{"compound": "aqueous Ge(OH)₂F-SiH₃ + HF reaction (Ge–Si cleavage, SiGe cluster model)", "system": "3 extra explicit H2O, [etchant] = 1 M, associative pathway", "method": "PBE0-D3(BJ)/SMD//B3LYP-D4", "remark": "this method missed its lab check; ωB97M-V's barriers for Ge and SiGe are far above those from measured etch rates", "Gibbs free energy barrier at 25 °C (largest rise from the reactants or any preceding minimum) [kJ mol⁻¹]": 187.8, "log10 of the per-bond transition state theory rate in s⁻¹ at 25 °C in 1 M etchant": -20.1}
{"compound": "the aqueous oxidation of the Si-Si bond of SiH3-SiH3 (a cluster model of silicon) by H2O2 with HF", "system": "3 further explicit waters, etchant at 1 mol/L, its parts already together, one-step oxidation", "method": "ωB97M-V/C-PCM//B3LYP-D4", "remark": "this method missed its lab check", "Gibbs free energy barrier at 25 °C (largest rise from the reactants or any preceding minimum) [kJ mol⁻¹]": 142.8, "decadic logarithm of the Eyring–Polanyi rate per bond in s⁻¹ at 25 °C with the pre-formed etchant complex at 1 mol dm⁻³": -12.2}
{"compound": "aqueous cleavage of the Si-O bond of Si(CH3)3-OSi(OH)3 (a cluster model of a silylated oxide or low-k film) by two HF", "system": "direct mechanism with no adduct intermediate, 3 additional explicit waters, preformed etchant complex at 1 mol/L", "method": "ωB97M-V/C-PCM//B3LYP-D4", "remark": "this method missed its lab check", "Gibbs free energy barrier at 25 °C (largest rise from the reactants or any preceding minimum) [kJ mol⁻¹]": 107.1, "decadic logarithm of the Eyring–Polanyi rate per bond in s⁻¹ at 25 °C with the pre-formed etchant complex at 1 mol dm⁻³": -6.0}
{"compound": "Si-N bond breaking by acid hydrolysis (H₃O⁺, aqueous) in the Si(CH₃)₂(NH₂)-NHSiH₃ cluster model of SiCN", "system": "with 3 extra explicit water molecules and 1 M etchant, via an associative route other than the lowest route identified", "method": "LC-ωPBE-D3(BJ)/SMD//B3LYP-D4", "remark": "this method missed its lab check; ωB97M-V's Si-N barriers are far below those from measured etch rates", "Gibbs free energy barrier at 25 °C (largest rise from the reactants or any preceding minimum) [kJ mol⁻¹]": 63.6}
{"compound": "aqueous-phase scission of the Si-O linkage by OH⁻ in the Si(OSiH₃)(CH₃)₂-OSiH₃ cluster representing an organosilicate low-κ dielectric", "system": "3 extra explicit H2O, [etchant] = 1 M, associative pathway", "method": "r2SCAN-D4/SMD//B3LYP-D4", "remark": "this method missed its lab check", "Gibbs free energy barrier at 25 °C (largest rise from the reactants or any preceding minimum) [kJ mol⁻¹]": 62.5, "log10 of the per-bond transition state theory rate in s⁻¹ at 25 °C in 1 M etchant": 1.9}
{"compound": "H₃O⁺-assisted cleavage of the Si–O bond by HF in water for the Si(OSiH₃)₂(OH)-OSiH₃ cluster model of SiO₂", "system": "associative reaction path, 1 M etchant as a preformed complex, 3 added explicit waters", "method": "ωB97M-V/SMD//B3LYP-D4", "remark": "this method missed its lab check", "Gibbs free energy barrier at 25 °C (largest rise from the reactants or any preceding minimum) [kJ mol⁻¹]": 68.4, "decadic logarithm of the Eyring–Polanyi rate per bond in s⁻¹ at 25 °C with the pre-formed etchant complex at 1 mol dm⁻³": 0.8}
{"compound": "the aqueous oxidation of the Si-Sn bond of SiH2(OH)-SnH3 (a cluster model of SiGeSn) by H2O2", "system": "3 further explicit waters, etchant at 1 mol/L, multistep oxidation", "method": "DLPNO-CCSD(T)/CBS//B3LYP-D4 plus ωB97M-V/SMD solvation", "remark": "this method missed its lab check; a lower path may exist", "Gibbs free energy barrier at 25 °C (largest rise from the reactants or any preceding minimum) [kJ mol⁻¹]": 88.0, "log10 of the per-bond transition state theory rate in s⁻¹ at 25 °C in 1 M etchant": -2.6}
{"compound": "aqueous cleavage of the Si-H bond of Si(OSiH3)3-H (a cluster model of silicon's native oxide) by water (helped by NH3)", "system": "3 extra explicit H2O, [etchant] = 1 M, associative pathway", "method": "ωB97M-V/SMD//B3LYP-D4", "remark": "this method missed its lab check", "Gibbs free energy barrier at 25 °C (largest rise from the reactants or any preceding minimum) [kJ mol⁻¹]": 82.2, "log10 of the per-bond transition state theory rate in s⁻¹ at 25 °C in 1 M etchant": -1.6, "log k2 (Eyring, per bond, k2 in M⁻¹ s⁻¹, 25 °C, infinite dilution)": -1.6}
{"compound": "the aqueous cleavage of the Si-Si bond of SiH(GeH3)(SiH3)-SiH3 (a cluster model of SiGe) by F⁻", "system": "3 further explicit waters, etchant at 1 mol/L, associative path", "method": "PBE0-D3(BJ)/SMD//B3LYP-D4", "remark": "this method missed its lab check", "Gibbs free energy barrier at 25 °C (largest rise from the reactants or any preceding minimum) [kJ mol⁻¹]": 121.4, "log10 of the per-bond transition state theory rate in s⁻¹ at 25 °C in 1 M etchant": -8.5}
{"compound": "reaction of the SiGe oxide model cluster Ge(OH)₂F-OSiH₃ with HF and H₃O⁺ in water that breaks the Ge–O bond", "system": "associative reaction path, 1 M etchant as a preformed complex, 3 added explicit waters", "method": "ωB97M-V/SMD//B3LYP-D4", "remark": "this method missed its lab check", "Gibbs free energy barrier at 25 °C (largest rise from the reactants or any preceding minimum) [kJ mol⁻¹]": 40.1, "decadic logarithm of the Eyring–Polanyi rate per bond in s⁻¹ at 25 °C with the pre-formed etchant complex at 1 mol dm⁻³": 5.8}
{"compound": "the aqueous cleavage of the B-O bond of BF2-OSi(OH)3 (a cluster model of borosilicate glass) by HF with H3O⁺", "system": "3 further explicit waters, etchant at 1 mol/L, its parts already together, associative path", "method": "r2SCAN-D4/SMD//B3LYP-D4", "remark": "this method missed its lab check; rough, as its top isn't a saddle", "Gibbs free energy barrier at 25 °C (largest rise from the reactants or any preceding minimum) [kJ mol⁻¹]": 65.4, "decadic logarithm of the Eyring–Polanyi rate per bond in s⁻¹ at 25 °C with the pre-formed etchant complex at 1 mol dm⁻³": 1.3}
{"compound": "NH₃ attack on cluster-modeled low-k organosilicate (Si(CH₃)₃-OSiH₃) in water with Si-O bond rupture", "system": "3 extra explicit H2O, [etchant] = 1 M, associative pathway", "method": "LC-ωPBE-D3(BJ)/SMD//B3LYP-D4", "remark": "this method missed its lab check", "Gibbs free energy barrier at 25 °C (largest rise from the reactants or any preceding minimum) [kJ mol⁻¹]": 111.4, "log10 of the per-bond transition state theory rate in s⁻¹ at 25 °C in 1 M etchant": -6.7}
{"compound": "aqueous oxidation of the Si-B bond of SiH2(OH)-BH3⁻ (a cluster model of boron-doped silicon) by H2O2", "system": "extra explicit H2O: 3, etchant: 1 mol/L, mechanism: one-step oxidation", "method": "ωB97M-V/SMD//B3LYP-D4", "remark": "this method missed its lab check; B3LYP-D4 and ωB97M-V disagree, so the saddle may be misplaced; probably too high, as this functional overestimates saddles with a long O-O bond", "Gibbs free energy barrier at 25 °C (largest rise from the reactants or any preceding minimum) [kJ mol⁻¹]": 143.8, "log10 of the per-bond transition state theory rate in s⁻¹ at 25 °C in 1 M etchant": -12.4, "log k2 (Eyring, per bond, k2 in M⁻¹ s⁻¹, 25 °C, infinite dilution)": -12.4}
{"compound": "aqueous cleavage of the Si-As bond of Si(OH)3-AsH2 (a cluster model of arsenic-doped silicon) by water", "system": "associative reaction in pure water with 3 more waters included explicitly", "method": "ωB97M-V/SMD//B3LYP-D4", "remark": "this method missed its lab check", "Gibbs free energy barrier at 25 °C (largest rise from the reactants or any preceding minimum) [kJ mol⁻¹]": 72.9, "log10 of the pseudo-first-order Eyring rate constant per bond in s⁻¹ at 25 °C in pure water": 0.0}
{"compound": "F⁻-induced Si–N bond scission in Si(OH)₃-NH₂ (a cluster representing silicon nitride) in water", "system": "4 extra explicit H2O, [etchant] = 1 M, associative pathway", "method": "DLPNO-CCSD(T)/CBS//B3LYP-D4 plus ωB97M-V/SMD solvation", "remark": "this method missed its lab check; ωB97M-V's Si-N barriers are far below those from measured etch rates", "Gibbs free energy barrier at 25 °C (largest rise from the reactants or any preceding minimum) [kJ mol⁻¹]": 44.0, "log10 of the per-bond transition state theory rate in s⁻¹ at 25 °C in 1 M etchant": 5.1}
{"compound": "the aqueous cleavage of the Si-N bond of Si(NH2)3-NH2 (a cluster model of silicon nitride) by F⁻ with NH4⁺", "system": "3 further explicit waters, etchant at 1 mol/L, its parts already together, an alternative to the lowest path found, associative path", "method": "DLPNO-CCSD(T)/CBS//B3LYP-D4 plus ωB97M-V/SMD solvation", "remark": "this method missed its lab check; ωB97M-V's Si-N barriers are far below those from measured etch rates", "Gibbs free energy barrier at 25 °C (largest rise from the reactants or any preceding minimum) [kJ mol⁻¹]": 47.0}
{"compound": "Ge-H bond breaking in Ge(OH)₃-H (etchant: HF, solvent: water)", "system": "with 3 extra explicit water molecules and 1 M etchant, via an associative route other than the lowest route identified", "method": "r2SCAN-D4/SMD//B3LYP-D4", "remark": "this method missed its lab check; ωB97M-V's barriers for Ge and SiGe are far above those from measured etch rates", "Gibbs free energy barrier at 25 °C (largest rise from the reactants or any preceding minimum) [kJ mol⁻¹]": 102.7}
{"compound": "the aqueous cleavage of the Si-Si bond of Si(SiH3)(OH)2-SiH3 (a cluster model of silicon) by F⁻", "system": "3 further explicit waters, etchant at 1 mol/L, associative path", "method": "PBE0-D3(BJ)/SMD//B3LYP-D4", "remark": "this method missed its lab check", "Gibbs free energy barrier at 25 °C (largest rise from the reactants or any preceding minimum) [kJ mol⁻¹]": 48.8, "log10 of the per-bond transition state theory rate in s⁻¹ at 25 °C in 1 M etchant": 4.2}
{"compound": "Si–Si bond oxidation in Si(SiH₃)₃-SiH₃ (Si cluster model) by aqueous HO₂⁻", "system": "multistep oxidation in 1 M etchant with 3 extra explicit solvent waters", "method": "ωB97M-V/C-PCM//B3LYP-D4", "remark": "this method missed its lab check", "Gibbs free energy barrier at 25 °C (largest rise from the reactants or any preceding minimum) [kJ mol⁻¹]": 31.7, "log10 of the per-bond transition state theory rate in s⁻¹ at 25 °C in 1 M etchant": 7.2}
{"compound": "aqueous cleavage of the Si-N bond of Si(OSi(OH)3)(OH)2-NHSiH3 (a cluster model of nitride with silica on it) by HF", "system": "3 extra explicit H2O, [etchant] = 1 M, associative pathway", "method": "r2SCAN-D4/SMD//B3LYP-D4", "remark": "this method missed its lab check; ωB97M-V's Si-N barriers are far below those from measured etch rates", "Gibbs free energy barrier at 25 °C (largest rise from the reactants or any preceding minimum) [kJ mol⁻¹]": 29.0, "log10 of the per-bond transition state theory rate in s⁻¹ at 25 °C in 1 M etchant": 7.7}
{"compound": "aqueous cleavage of the Si-N bond of Si(OPO(OH)2)(OH)2-NHSiH3 (a cluster model of nitride in phosphoric acid) by HF", "system": "3 extra explicit H2O, [etchant] = 1 M, associative pathway", "method": "r2SCAN-D4/SMD//B3LYP-D4", "remark": "this method missed its lab check; ωB97M-V's Si-N barriers are far below those from measured etch rates", "Gibbs free energy barrier at 25 °C (largest rise from the reactants or any preceding minimum) [kJ mol⁻¹]": 29.8, "log10 of the per-bond transition state theory rate in s⁻¹ at 25 °C in 1 M etchant": 7.6}
{"compound": "aqueous Si(OSiH₃)(OH)₂-OSiH₃ + HF reaction (Si–O cleavage, SiO₂ cluster model)", "system": "1 further explicit water, etchant at 1 mol/L, an alternative to the lowest path found, associative path", "method": "r2SCAN-D4/SMD//B3LYP-D4", "remark": "this method missed its lab check", "Gibbs free energy barrier at 25 °C (largest rise from the reactants or any preceding minimum) [kJ mol⁻¹]": 75.4}
{"compound": "aqueous cleavage of the Si-As bond of SiH2(OH)-AsH2 (a cluster model of arsenic-doped silicon) by HF2⁻", "system": "3 extra explicit H2O, [etchant] = 1 M, associative pathway", "method": "ωB97M-V/SMD//B3LYP-D4", "remark": "this method missed its lab check", "Gibbs free energy barrier at 25 °C (largest rise from the reactants or any preceding minimum) [kJ mol⁻¹]": 43.8, "log10 of the per-bond transition state theory rate in s⁻¹ at 25 °C in 1 M etchant": 5.1, "log k2 (Eyring, per bond, k2 in M⁻¹ s⁻¹, 25 °C, infinite dilution)": 5.1}
{"compound": "the aqueous cleavage of the Si-N bond of Si(NH2)2-NH in the ring Si(NH2)2NH(SiH2NH) (a cluster model of silicon nitride) by water", "system": "3 further explicit waters, in pure water, an alternative to the lowest path found, associative path", "method": "ωB97M-V/SMD//B3LYP-D4", "remark": "this method missed its lab check; ωB97M-V's Si-N barriers are far below those from measured etch rates", "Gibbs free energy barrier at 25 °C (largest rise from the reactants or any preceding minimum) [kJ mol⁻¹]": 73.7}